{"compound": "CaPtO3", "space_group": "R-3", "method": "r²SCAN+rVV10", "ΔH_f [eV atom⁻¹]": -1.75}
{"compound": "tetragonal YbSb₂O₄Br", "space_group": "P4/mmm", "method": "r2SCAN", "ΔH_f [eV atom⁻¹]": -2.01}
{"compound": "cubic NiSiS", "space_group": "P2₁3", "method": "PBE", "ΔH_f [eV atom⁻¹]": -0.41}
{"compound": "orthorhombic Sc₂GdO₄", "space_group": "Cmcm", "method": "PBE", "ΔH_f [eV atom⁻¹]": -3.33}